{"formula": "zinc-blende silicon carbide", "case": "Zn_C, q = +4, Zn relaxed off-site to a vacancy–interstitial-like geometry, no electron–phonon scattering, defect density 1e20 cm⁻³", "xc": "r2SCAN + T-matrix and Boltzmann transport", "remark": "this method missed its lab check on dopants that give free carriers; the defect's scattering is probably a little low", "mean phonon-defect scattering rate (2 THz) [ns⁻¹]": 1.1, "mean phonon-defect scattering rate (3 THz) [ns⁻¹]": 43, "mean phonon-defect scattering rate (4 THz) [ns⁻¹]": 120, "mean phonon-defect scattering rate (6 THz) [ns⁻¹]": 110, "mean phonon-defect scattering rate (8 THz) [ns⁻¹]": 190, "mean phonon-defect scattering rate (12 THz) [ns⁻¹]": 140}
{"formula": "beta-gallia", "case": "O vacancy, 4-fold coordinated O site, defect charge +2, 1e20 defects per cm³, scattering by free carriers not included", "xc": "r2SCAN + T-matrix and Boltzmann transport", "remark": "this method missed its lab check on dopants that give free carriers; the defect's scattering is probably a little low; the longest shear waves are probably too slow; a lower structure may have been missed; this charge state may not be the stable one", "mean phonon-defect scattering rate (1 THz) [ns⁻¹]": 0.60}
{"formula": "Si (silicon)", "case": "Si vacancy, q = +2, defect density 1×10²⁰ cm⁻³, without phonon-carrier scattering", "xc": "PBEsol (partly with r2SCAN force constants) + T-matrix and Boltzmann transport", "remark": "the same calculation in r2SCAN missed its lab check on dopants that give free carriers; the change in the bonds probably reaches beyond the atoms calculated; from a small supercell, whose images affect the defect strongly; a lower structure may have been missed; this charge state may not be the stable one; rough, as an atom is too loosely held to be harmonic; sensitive to a small gap between the defect's levels", "mean phonon-defect scattering rate (1 THz) [ns⁻¹]": 2.9, "mean phonon-defect scattering rate (1.5 THz) [ns⁻¹]": 39, "mean phonon-defect scattering rate (2 THz) [ns⁻¹]": 630, "mean phonon-defect scattering rate (3 THz) [ns⁻¹]": 190, "mean phonon-defect scattering rate (4 THz) [ns⁻¹]": 170, "mean phonon-defect scattering rate (6 THz) [ns⁻¹]": 130}
{"formula": "zinc-blende InP", "sg": "F-43m", "case": "Pb on In's site, charge +1, no free-carrier scattering, 1e20 defects/cm³", "xc": "PBEsol (partly with r2SCAN force constants) + T-matrix and Boltzmann transport", "remark": "the same calculation in r2SCAN missed its lab check on dopants that give free carriers; the defect's scattering is probably a little low", "mean phonon-defect scattering rate (0.5 THz) [ns⁻¹]": 0.044, "mean phonon-defect scattering rate (1 THz) [ns⁻¹]": 1.4, "mean phonon-defect scattering rate (1.5 THz) [ns⁻¹]": 33, "mean phonon-defect scattering rate (2 THz) [ns⁻¹]": 27, "mean phonon-defect scattering rate (3 THz) [ns⁻¹]": 4.8}
{"formula": "diamond (carbon)", "case": "Bi_C, q = +1, defect density 1×10²⁰ cm⁻³, without phonon-carrier scattering", "xc": "PBEsol (partly with r2SCAN force constants) + T-matrix and Boltzmann transport", "remark": "the same calculation in r2SCAN missed its lab check on dopants that give free carriers; from a small supercell, whose images affect the defect strongly", "mean phonon-defect scattering rate (4 THz) [ns⁻¹]": 130, "mean phonon-defect scattering rate (6 THz) [ns⁻¹]": 250, "mean phonon-defect scattering rate (8 THz) [ns⁻¹]": 73, "mean phonon-defect scattering rate (12 THz) [ns⁻¹]": 62, "mean phonon-defect scattering rate (16 THz) [ns⁻¹]": 110, "mean phonon-defect scattering rate (24 THz) [ns⁻¹]": 110}
{"formula": "AlN (aluminum nitride)", "case": "Wᵢ, neutral point defects, number density 1·10²⁰ cm⁻³", "xc": "PBEsol (partly with r2SCAN force constants) + T-matrix and Boltzmann transport", "remark": "the same calculation in r2SCAN missed its lab check; from a small supercell, whose images affect the defect strongly", "mean phonon-defect scattering rate (2 THz) [ns⁻¹]": 8.9, "mean phonon-defect scattering rate (3 THz) [ns⁻¹]": 72, "mean phonon-defect scattering rate (4 THz) [ns⁻¹]": 270, "mean phonon-defect scattering rate (6 THz) [ns⁻¹]": 250, "mean phonon-defect scattering rate (8 THz) [ns⁻¹]": 210, "mean phonon-defect scattering rate (12 THz) [ns⁻¹]": 250}
{"formula": "BN (boron nitride)", "sg": "F4̄3m", "case": "Cr_B, defect charge +1, spin moment 2 μ_B, concentration 1·10²⁰ cm⁻³, neglecting scattering by free electrons and holes", "xc": "r2SCAN + T-matrix and Boltzmann transport", "remark": "this method missed its lab check on dopants that give free carriers; the defect's scattering is probably a little low; leaves out scattering by the defect's spin or reorientation", "mean phonon-defect scattering rate (3 THz) [ns⁻¹]": 0.63, "mean phonon-defect scattering rate (4 THz) [ns⁻¹]": 2.9, "mean phonon-defect scattering rate (6 THz) [ns⁻¹]": 95, "mean phonon-defect scattering rate (8 THz) [ns⁻¹]": 370, "mean phonon-defect scattering rate (12 THz) [ns⁻¹]": 79, "mean phonon-defect scattering rate (16 THz) [ns⁻¹]": 100}
{"formula": "alpha-aluminium oxide", "sg": "R3̄c", "case": "Nᵢ, q = -3, defect density 1×10²⁰ cm⁻³, without phonon-carrier scattering", "xc": "HSE06 (partly with r2SCAN force constants) + T-matrix and Boltzmann transport", "remark": "the same calculation in r2SCAN missed its lab check on dopants that give free carriers; the defect's scattering is probably a little low", "mean phonon-defect scattering rate (2 THz) [ns⁻¹]": 1.2, "mean phonon-defect scattering rate (3 THz) [ns⁻¹]": 7.4, "mean phonon-defect scattering rate (4 THz) [ns⁻¹]": 44, "mean phonon-defect scattering rate (6 THz) [ns⁻¹]": 300, "mean phonon-defect scattering rate (8 THz) [ns⁻¹]": 230, "mean phonon-defect scattering rate (12 THz) [ns⁻¹]": 270}
{"formula": "GaP (gallium(III) phosphide)", "case": "Cu_Ga, q = -2, defect density 1×10²⁰ cm⁻³, without phonon-carrier scattering", "xc": "HSE06 (partly with r2SCAN force constants) + T-matrix and Boltzmann transport", "remark": "the same calculation in r2SCAN missed its lab check on dopants that give free carriers; the defect's scattering is probably a little low; the change in the bonds probably reaches beyond the atoms calculated", "mean phonon-defect scattering rate (0.5 THz) [ns⁻¹]": 0.0038, "mean phonon-defect scattering rate (1 THz) [ns⁻¹]": 0.062, "mean phonon-defect scattering rate (1.5 THz) [ns⁻¹]": 0.37, "mean phonon-defect scattering rate (2 THz) [ns⁻¹]": 1.7, "mean phonon-defect scattering rate (3 THz) [ns⁻¹]": 19}
{"formula": "ZnO (zinc(II) oxide)", "case": "Hf_Zn, q = +2, defect density 1×10²⁰ cm⁻³, without phonon-carrier scattering", "xc": "r2SCAN + T-matrix and Boltzmann transport", "remark": "this method missed its lab check on dopants that give free carriers; the defect's scattering is probably a little low; the change in the bonds probably reaches beyond the atoms calculated", "mean phonon-defect scattering rate (1.5 THz) [ns⁻¹]": 90, "mean phonon-defect scattering rate (2 THz) [ns⁻¹]": 37, "mean phonon-defect scattering rate (3 THz) [ns⁻¹]": 55, "mean phonon-defect scattering rate (4 THz) [ns⁻¹]": 44}
{"formula": "zinc-blende GeSi", "case": "Znᵢ, ordered cell, neutral defect density 1e20 cm⁻³", "xc": "PBEsol (partly with r2SCAN force constants) + T-matrix and Boltzmann transport", "remark": "the same calculation in r2SCAN missed its lab check; from a small supercell, whose images affect the defect strongly; the real, disordered material conducts heat much less well", "mean phonon-defect scattering rate (0.5 THz) [ns⁻¹]": 0.025, "mean phonon-defect scattering rate (1 THz) [ns⁻¹]": 0.56, "mean phonon-defect scattering rate (1.5 THz) [ns⁻¹]": 6.9, "mean phonon-defect scattering rate (2 THz) [ns⁻¹]": 130, "mean phonon-defect scattering rate (3 THz) [ns⁻¹]": 55, "mean phonon-defect scattering rate (4 THz) [ns⁻¹]": 46}
{"formula": "GaN (gallium(III) nitride)", "case": "Znᵢ, q = +2, defect density 1×10²⁰ cm⁻³, without phonon-carrier scattering", "xc": "HSE06 (partly with r2SCAN force constants) + T-matrix and Boltzmann transport", "remark": "the same calculation in r2SCAN missed its lab check on dopants that give free carriers; the defect's scattering is probably a little low", "mean phonon-defect scattering rate (1 THz) [ns⁻¹]": 0.12, "mean phonon-defect scattering rate (1.5 THz) [ns⁻¹]": 0.75, "mean phonon-defect scattering rate (2 THz) [ns⁻¹]": 3.4, "mean phonon-defect scattering rate (3 THz) [ns⁻¹]": 84, "mean phonon-defect scattering rate (4 THz) [ns⁻¹]": 110, "mean phonon-defect scattering rate (6 THz) [ns⁻¹]": 110}
{"formula": "ZnInGaO₄ (indium gallium zinc oxide)", "sg": "R3m", "case": "As_Zn, ordered host, 1×10²⁰ defects per cm³ in charge state +1, excluding free-carrier scattering", "xc": "r2SCAN + T-matrix and Boltzmann transport", "remark": "this method missed its lab check on dopants that give free carriers; the defect's scattering is probably a little low; the real, disordered material conducts heat much less well", "mean phonon-defect scattering rate (0.5 THz) [ns⁻¹]": 0.072, "mean phonon-defect scattering rate (1 THz) [ns⁻¹]": 1.4, "mean phonon-defect scattering rate (1.5 THz) [ns⁻¹]": 13, "mean phonon-defect scattering rate (2 THz) [ns⁻¹]": 150, "mean phonon-defect scattering rate (3 THz) [ns⁻¹]": 66, "mean phonon-defect scattering rate (4 THz) [ns⁻¹]": 72}
{"formula": "bixbyite indium sesquioxide", "sg": "Ia3̄", "case": "Sr_In, In site with S₆ symmetry, charge state -1, free-carrier scattering neglected, defect concentration 1 × 10²⁰ cm⁻³", "xc": "HSE06 (partly with r2SCAN force constants) + T-matrix and Boltzmann transport", "remark": "the same calculation in r2SCAN missed its lab check on dopants that give free carriers; the defect's scattering is probably a little low", "mean phonon-defect scattering rate (0.5 THz) [ns⁻¹]": 0.010, "mean phonon-defect scattering rate (1 THz) [ns⁻¹]": 0.14, "mean phonon-defect scattering rate (1.5 THz) [ns⁻¹]": 1.0, "mean phonon-defect scattering rate (2 THz) [ns⁻¹]": 43, "mean phonon-defect scattering rate (3 THz) [ns⁻¹]": 33, "mean phonon-defect scattering rate (4 THz) [ns⁻¹]": 17}